First-principles data

Heusler NbNi2Ga (Fm-3m) / DFT-r2SCAN / mean atomic volume: 13.1 Å3/atom
TaNbW8Mo2 (Cm) / HSE12s+SOC / mean atomic volume: 16.0 Å3/atom